{"compound": "ZnCdTaN3", "space_group": "Cm", "method": "PBEsol", "median energy of optical excitations [eV]": 5.617}
{"compound": "ilmenite-type MgSiO3", "system": "+1.5% (11-20) biaxial strain", "method": "r2SCAN", "median energy of optical excitations [eV]": 14.08, "total energy per atom referenced to zero strain [meV atom⁻¹]": 4.856, "average in-plane stress (tensile positive) [GPa]": 6.204}